Simulation summary

monoclinic Ge₂Sn₃C₃ [No. 6]
functional: TASK
density of states within about 0.2 eV of the Fermi level: 0.030 states/eV per atom

rhombohedral NiMn₃Si₄ [No. 146]
functional: PBEsol
density of states within about 0.2 eV of the Fermi level: 0.733 states/eV per atom
spin polarisation near the Fermi level: 2.01 %
largest spin moment on one atom: 0.387 μB

tetragonal Ni₄PtFeMn₄ [No. 99]
functional: AM05
density of states within about 0.2 eV of the Fermi level: 0.778 states/eV per atom
spin polarisation near the Fermi level: -46.21 %
largest spin moment on one atom: 3.475 μB

hexagonal HfN [No. 189], +1.5% biaxial strain in the (0001) plane
functional: r2SCAN
remark: doubtful: the average over energy may be far from the value at the Fermi level itself, and can even change the other way
density of states within about 0.2 eV of the Fermi level: 0.585 states/eV per atom

Sn4C5 [C2/m], on the lattice of Sn4N5
functional: r2SCAN
density of states within about 0.2 eV of the Fermi level: 0.528 states/eV per atom

tetragonal Fe₂UP₂ [No. 129], +1.5% biaxial strain in the (001) plane, other dimensions held
functional: PBEsol
density of states within about 0.2 eV of the Fermi level: 1.048 states/eV per atom
spin polarisation near the Fermi level: 46.43 %
largest spin moment on one atom: 0.408 μB
energy relative to the unstrained cell: 8.946 meV/atom
mean in-plane stress, positive in tension: 6.979 GPa

Mg6Pd2AlGa [Pmm2], +1% uniaxial strain along [010]
functional: r2SCAN
density of states within about 0.2 eV of the Fermi level: 0.341 states/eV per atom
uniaxial stress, positive in tension: 0.818 GPa

InC12, sheet
functional: WC
density of states within about 0.2 eV of the Fermi level: 0.141 states/eV per atom

tetragonal Cr₄W₄Ta [No. 139], +2% biaxial strain in the (001) plane
functional: r2SCAN+SOC
density of states within about 0.2 eV of the Fermi level: 0.491 states/eV per atom

trigonal In₄NPAs₂ [No. 156], at 1 GPa
functional: HSE06
density of states within about 0.2 eV of the Fermi level: 0.048 states/eV per atom

SnTe2 [P63mc], -3% uniaxial strain along [0001]
functional: HSE06+D3(BJ)
remark: doubtful
density of states within about 0.2 eV of the Fermi level: 0.223 states/eV per atom

orthorhombic ordered Al₀.₅Ga₀.₅B₂ [No. 71]
functional: AM05
density of states within about 0.2 eV of the Fermi level: 0.133 states/eV per atom

monoclinic ZnAuLi₃ [No. 15]
functional: PBEsol
density of states within about 0.2 eV of the Fermi level: 0.311 states/eV per atom

Sr3Al2Ge2 [Immm]
functional: LAK
density of states within about 0.2 eV of the Fermi level: 0.250 states/eV per atom

Fe6Al2O [Fm-3m], spins 120° order
functional: LDA
density of states within about 0.2 eV of the Fermi level: 1.507 states/eV per atom
largest spin moment on one atom: 0.764 μB

tetragonal Zn₂AuCaGe [No. 107]
functional: r2SCAN
density of states within about 0.2 eV of the Fermi level: 0.299 states/eV per atom
shear modulus (Hill average): 31.73 GPa
Young's modulus (Hill average): 83.92 GPa
elastic constant C11: 132.4 GPa
elastic constant C12: 28.38 GPa
elastic constant C13: 65.00 GPa